First-principles data

Calculations on HgCdSSe in P63mc with DFT-HSE06 yield a lowest optical phonon at the zone centre (negative if imaginary) of 22.28 cm⁻¹.
Calculations on the W-Ir-Ni compound W2IrNi in #47 with PBEsol+DMFT yield a largest lasting moment of a d shell in the paramagnet of 0.106 μB, a largest instantaneous moment of a d shell of 1.063 μB and a mass enhancement of the quasiparticles of 1.141.
Calculations on the strontium zirconium tin oxide Sr2ZrSnO6 in #12 with r²SCAN+D3(BJ)-ATM yield a volume of 13.5 Å³ per atom.
With TM, we obtain for Li4HF3 in Pm-3m a hole mass (harmonic mean over directions) of 1.994 m_e.